## trigonal Al2DySi2 [P-3m1], (10-11) surface, 12.6 Å film
PBEsol results
remark: not the ground state
specific surface energy: 0.90 J/m²

## monoclinic FeY2C2 [C2/m]
r²SCAN results
density of electronic states g(E) within roughly 0.2 eV on either side of the Fermi level: 0.444 states/eV per atom
near-EF spin polarization: -35.45 %
largest local spin magnetic moment μ_spin: 1.900 μB

## orthorhombic ZnCdMgTe3 [Imm2], (010) surface, 4.5 Å film
HSE06 results
theoretical energy gap: 3.00 eV

## WZ InAs, Ti on the In site (Ti_In), 1 in 18
HSE06+SOC results
remark: doubtful
total spin magnetic moment of the cell: 1 μB
largest local spin magnetic moment μ_spin: 0.029 μB

## orthorhombic CrSbS3 [Pnma], (001) surface, 6.3 Å film
PBEsol results
specific surface energy: 0.21 J/m²

## monoclinic AlWO4 [C2/m], Hf on the Al site (Hf_Al), 1 in 6
r²SCAN results
remark: doubtful: the cell's symmetry or starting geometry may have kept it from a lower structure
total spin magnetic moment of the cell: 1 μB
largest local spin magnetic moment μ_spin: 0.522 μB

## monoclinic AlScO3 [P21/m], (010) surface, 8.1 Å film
HSE06 results
theoretical energy gap: 4.89 eV

## monoclinic Sn4Pb6S6Te3Se [Cm]
PBEsol results
E_mix (ref. Pb3Sn2S3Se2 and Pb3Sn2S3Te2, both R3m): 3.365 meV/atom

## tetragonal Al3InAu4Ca2 [P-4m2]
HSE12s results
density of electronic states g(E) within roughly 0.4 eV on either side of the Fermi level: 0.346 states/eV per atom

## CoNi2Sb [P4/mmm], Pb substituting for Sb, 1 in 8
BLYP results
density of electronic states g(E) within roughly 0.4 eV on either side of the Fermi level: 0.945 states/eV per atom

## trigonal Pt2Sn2TiSe10 [P3m1], Nb on the Pt site (Nb_Pt) (site 1 of 2), 1 in 6
r2SCAN+rVV10 results
a-axis lattice constant: 3.721 Å
lattice constant c: 29.75 Å
⟨d⟩ from the doped site to its 6 NNs: 2.647 Å
relative change in volume per atom: 1.342 %

## tetragonal Ga8CuZn7Eu4 [I-42m]
PET-OMat-S (machine-learned potential) results
remark: not the ground state
formation enthalpy: -0.39 eV/atom

## rhombohedral IrO3 [R-3c]
r2SCAN+D3(BJ)-ATM results
formation enthalpy: -0.62 eV/atom

## monoclinic BiMnCuSe3 [P21/m], (010) surface, 7.8 Å film
r2SCAN+rVV10 results
remark: not the ground state
largest local spin magnetic moment μ_spin: 4.414 μB

## orthorhombic CoAsS [Pmn21], (010) surface, 9.1 Å film
r2SCAN+SOC results
remark: doubtful: it includes the strain energy of another functional's geometry
specific surface energy: 1.88 J/m²

## Au2ScMg, (110) slab, about 9 Å thick, with Zn for the outermost Au
mBEEF results
vacuum work function: 3.95 eV